Calculated properties

## Cu<sub>5</sub>Au<sub>2</sub>Si (space group I4/mmm, No. 139)
DFT-r2SCAN results
spectral width of the indefinite-permittivity range: 0.00 eV
average interband ε₂ between 800 and 2500 nm: 29

## C<sub>7</sub>H<sub>5</sub>FO<sub>3</sub> (space group P2<sub>1</sub>/c, No. 14)
r²SCAN+rVV10 results
formation energy: -0.54 eV per atom